First-principles data

When a Ga vacancy near the interface of pseudomorphic Al0.5Ga0.5N on GaN(0001) (6.0 Å into the Al0.5Ga0.5N from interface 2, the N face, (000-1), of GaN against Al0.5Ga0.5N, at a site bonded to 4 N) is calculated with HSE06 (remark: one site in one model; this method missed its lab check), the Et − Ev (-1/-2), Al₀.₅Ga₀.₅N is 2.05 eV and the EC − Et (-1/-2, Al₀.₅Ga₀.₅N) is 2.10 eV.